Simulation summary

ZrRu2Sn (Fm-3m) by LDA → E_form -0.59 eV/atom
rhombohedral Sc4PtNi2Al (R-3m, No. 166) by r2SCAN+rVV10 → E_form -0.69 eV/atom
Sn2Pt3S4Se6 (P3m1) by r2SCAN+D3(BJ) (remark: doubtful: it includes the strain energy of another functional's geometry) → E_form -0.47 eV/atom
monoclinic Y2Cr2C3 (C2/m, No. 12) by PET-OMat-S (machine-learned potential) → E_form -0.37 eV/atom
monoclinic ordered Al0.25In0.75S (C2/m, No. 12), Cm order with 50% unlike pairs by r²SCAN (remark: doubtful: it includes the strain energy of another functional's geometry) → E_form -0.77 eV/atom
orthorhombic HfTaW2Si4 (Pmmm, No. 47) by OFR2 (remark: doubtful: it includes the strain energy of another functional's geometry) → E_form -0.05 eV/atom
tetragonal Li8Ge (I4/mmm, No. 139) by LDA → E_form -0.17 eV/atom
trigonal HfTiVTe6 (P3m1, No. 156) by LDA (remark: doubtful: it includes the strain energy of another functional's geometry) → E_form -0.57 eV/atom
triclinic Si2Te3 (P1, No. 1) by PBEsol → E_form 0.15 eV/atom; vs expt.: Si2Te3 (P-31c): formation enthalpy = -18.3 kcal/mol, or -0.159 eV/atom (mass spectrometry of vapour)
Zr2NiAu (Pmc21) by r²SCAN → E_form -0.49 eV/atom
WMn2InB4 (Pmmm) by LDA (remark: doubtful) → E_form -0.25 eV/atom
orthorhombic CaFeIrGe2 (F222, No. 22), F222 order by PBEsol (remark: doubtful: it relaxed to a cell whose proportions differ from the given one's by over 8%) → E_form -0.52 eV/atom